We ran optB86b-vdW on r2SCAN geometries on Mo_Ti in Ti₂CN (I4₁/amd) (ordered phase of the alloy) (remark: not checked against measurements) and found that its Mo impurity formation energy, referenced to bulk Mo and bulk Ti is 2.33 eV.
We ran PBE0-D3(BJ) on r2SCAN+rVV10 geometries on one Ar atom in hydrogenated amorphous silicon nitride (SiN:H) with 20% H (modelled as Si44N62H26) (at one cell's lowest site, centred 2.05 Å from the nearest atom of the undisturbed glass, closest contact Ar to H 2.28 Å) (remark: not checked against measurements; the glass is a bond-switching model) and found that its solution energy E_sol (gas-phase reference, negative = bound) is 0.40 eV.